Simulation summary

rVV10 run on GeCSi6 (space group Pm, no. 6) (remark: doubtful: it includes the strain energy of another functional's geometry) finished: energy of mixing from GeSi3 and CSi3 in the P2/m structure = 14.70 meV/atom